CuHg2InS4 (Pmn21, orthorhombic), substitutional F impurity at the S site, 2a site at x = 0, y = 0.16, z = 0.65, growth conditions giving the lowest defect formation energy by r2SCAN with HSE06 band edges -> ΔHf (EF = E_VBM + Eg/2) 0.60 eV
Zn2TaN3 (Cmc21, orthorhombic), missing N atom, Wyckoff site 8b, x = 0.16, y = 0.17, z = 0.38, at equilibrium with the host's decomposition phases by r2SCAN with HSE06 band edges -> ΔHf (EF = E_VBM + Eg/2) 2.06 eV
zincblende cadmium sulfide (F-43m, cubic), missing S atom, at the allowed chemical potentials that minimize its formation energy by r2SCAN with HSE06 band edges -> ΔHf (EF = E_VBM + Eg/2) 0.90 eV
potassium disilicate (Cc, monoclinic), substitutional N impurity at the O site, 4a site at x = 0.18, y = 0.17, z = 0.32, growth conditions giving the lowest defect formation energy by r2SCAN with HSE06 band edges (remark: further charges may be stable) -> ΔHf (EF = E_VBM + Eg/2) 1.54 eV
MgZn3Se4 (I-42m, tetragonal), antisite Zn on the Mg sublattice, at the allowed chemical potentials that minimize its formation energy by r2SCAN with HSE06 band edges -> ΔHf (EF = E_VBM + Eg/2) -0.03 eV
defect chalcopyrite zinc aluminum selenide, antisite Zn on the Al sublattice, 2b position, fractional coordinates 0, 0, 0.5, optimal growth conditions for forming the defect by r2SCAN with HSE06 band edges (remark: further charges may be stable) -> ΔHf (EF = E_VBM + Eg/2) 0.14 eV
YScSe3 (C2/m), Se vacancy, site 4i at 0.25 0 0.74, in the growth that favours it most by r2SCAN+rVV10 with HSE06 band edges (remark: further charges may be stable) -> ΔHf (EF = E_VBM + Eg/2) 1.24 eV
Ca2CuZn2P3 (P63/mmc), C on P's site, site 4f at 1/3 2/3 0.07, in the growth that favours it most by r2SCAN with HSE06 band edges -> ΔHf (EF = E_VBM + Eg/2) 1.60 eV
CaCo2O4 (Pnma, orthorhombic), substitutional La impurity at the Ca site, at the allowed chemical potentials that minimize its formation energy by r2SCAN with HSE06 band edges (remark: further charges may be stable) -> ΔHf (EF = E_VBM + Eg/2) 1.34 eV
polonium dioxide (Fm-3m, cubic), Po self-interstitial, at the allowed chemical potentials that minimize its formation energy by r2SCAN with HSE06 band edges -> ΔHf (EF = E_VBM + Eg/2) 3.16 eV
Mg2ZnO3 (P-3m1, trigonal), H interstitial, at the allowed chemical potentials that minimize its formation energy by r2SCAN with HSE06 band edges -> ΔHf (EF = E_VBM + Eg/2) 1.59 eV
CaZn(CO3)2 (R-3), O vacancy, in the growth that favours it most by r2SCAN with HSE06 band edges -> ΔHf (EF = E_VBM + Eg/2) 2.39 eV
Ag2ZnIn2S5 (Cm, monoclinic), substitutional Yb impurity at the Ag site, 2a site at x = 0, y = 0, z = 0, growth conditions giving the lowest defect formation energy by r2SCAN with HSE06 band edges (remark: further charges may be stable) -> ΔHf (EF = E_VBM + Eg/2) 0.76 eV
tetradymite-type Bi2TeSe2, substitutional N impurity at the Te site, at the allowed chemical potentials that minimize its formation energy by r2SCAN+rVV10 with HSE06 band edges -> ΔHf (EF = E_VBM + Eg/2) 3.25 eV
W2O3(PO4)2 (Pnma, orthorhombic), substitutional N impurity at the O site, 4c position, (x, y, z) = (0.49, 0.25, 0.11), growth chemical potentials minimizing the defect's E_form by r2SCAN with HSE06 band edges (remark: further charges may be stable) -> ΔHf (EF = E_VBM + Eg/2) 3.62 eV
chalcopyrite-type zinc germanium phosphide, missing Zn atom, at the allowed chemical potentials that minimize its formation energy by r2SCAN with HSE06 band edges (remark: further charges may be stable) -> ΔHf (EF = E_VBM + Eg/2) 1.40 eV
Pr5Si2O8(SeO3)3F (P-1), interstitial O, in the growth that favours it most by r2SCAN with HSE06 band edges (remark: further charges may be stable) -> ΔHf (EF = E_VBM + Eg/2) 1.19 eV
molybdenum sulfide selenide (P-6m2, hexagonal), substitutional Mn impurity at the Mo site, 1d site at (1/3, 2/3, 0.5), at the chemical potential limit minimizing the defect formation energy by r2SCAN+rVV10 with HSE06 band edges -> ΔHf (EF = E_VBM + Eg/2) 1.36 eV
Ba3P2Se8 (P21/c, monoclinic), substitutional O impurity at the Se site, Wyckoff site 4e at 0.12, 0.55, 0.15, growth conditions giving the lowest defect formation energy by r2SCAN+rVV10 with HSE06 band edges -> ΔHf (EF = E_VBM + Eg/2) 0.39 eV
Ba4Sb6O19 (I23, cubic), substitutional Si impurity at the Sb site, at the allowed chemical potentials that minimize its formation energy by r2SCAN with HSE06 band edges (remark: further charges may be stable) -> ΔHf (EF = E_VBM + Eg/2) 2.87 eV
Ga2SiS (I-42d, tetragonal), H interstitial, at the allowed chemical potentials that minimize its formation energy by r2SCAN with HSE06 band edges -> ΔHf (EF = E_VBM + Eg/2) 1.62 eV
TlCuThSe3 (Cmcm, orthorhombic), substitutional N impurity at the Se site, 8f site at (0, 0.37, 0.57), most favorable growth conditions for the defect by r2SCAN+rVV10 with HSE06 band edges (remark: further charges may be stable) -> ΔHf (EF = E_VBM + Eg/2) 1.34 eV
BaMg2Sb2 (P-3m1, trigonal), substitutional Li impurity at the Mg site, at the allowed chemical potentials that minimize its formation energy by r2SCAN+rVV10 with HSE06 band edges -> ΔHf (EF = E_VBM + Eg/2) 0.24 eV
Ba3NF3 (P21/m, monoclinic), substitutional K impurity at the Ba site, defect on 2e at 0.22, 0.25, 0.92, at the chemical potentials of the phases the host would decompose to by r2SCAN with HSE06 band edges (remark: further charges may be stable) -> ΔHf (EF = E_VBM + Eg/2) 0.89 eV